{"formula": "YScInN3", "sg": "Imm2", "case": "(010) surface, 9.4 Å film", "xc": "r2SCAN meta-GGA", "electron affinity χ [eV]": 2.29}